First-principles data

r²SCAN gives ordered Cu2Cd0.5Hg0.5SiO4 (Pm, #6) a Cu2HgSiO4–Cu2CdSiO4 mixing energy (Pmn21 endmembers as reference) of -2.242 meV/atom.